First-principles data

When bismuth antimonide (BiSb) (R3m, rhombohedral) (ε_[0001] = +3%, uniaxial) is calculated with DFT-LDA (remark: without LO-TO splitting), the ω_max(Γ) is 127 cm-1.
When Zr3SiO8 (P4/mmm, tetragonal) (in the unit cell of Zr3TiO8) is calculated with DFT (PBE), the electron effective mass m* is 0.29 m0.
We ran DFT (PBEsol) on Na2PO8Cl (P3, trigonal) and found that its average volume per atom is 25.9 Å³ per atom.
We ran DFT (PBE) on Pb2FeNbO6 (P4/mmm) (+2.4% biaxial strain in the (001) plane) (remark: not the ground state) and found that its a-axis lattice constant is 4.083 Å, its c-axis length is 7.990 Å, its mass density is 8.215 g cm⁻³, its avg. NN distance rNN is 2.146 Å, its minimum first-shell coordination distance d_min of Pb is 2.688 Å and its largest Pb–ligand distance in the first coordination shell is 3.036 Å. Experimentally, unstrained PbNb0.5Fe0.5O3 (alloy, rhombohedral perovskite, R3m) has a density of 8.47 g/cm³ (ceramic, 298 K, X-ray density, X-ray diffraction).
When ZnPbPAs (P3m1, trigonal) is calculated with DFT (PBEsol), the E_form is 0.06 eV/atom.
We ran DFT (PBEsol) on Ge3Hf3N8 (Pm) and found that its electron effective mass m* is 0.44 m0.
When BiFe2AlO6 (R3, rhombohedral) is calculated with DFT (PBE) (remark: without LO-TO splitting), the ω_max(Γ) is 596 cm-1.
We ran DFT (PBEsol) on WMoN2 (P-3m1, trigonal) (ε_[1-100] = -1.5%, uniaxial) and found that its mean ε_trans is 0.380 %.